Calculated properties

compound; case; method; remark; rotationally averaged electronic polarisability in the static limit [Å3]
gaseous La(vinyl)3; name: trivinyllanthanum; ωB97M-V without VV10//ωB97X-D3(BJ); not checked against measurements; 18.1